Calculations on MgB$_{2}$C$_{3}$ [C2/c, #15] with diffusion Monte Carlo on cohesion (with LDA's fixed nodes, against r2SCAN) yield a DMC correction to the cohesive energy of -0.10 eV per atom.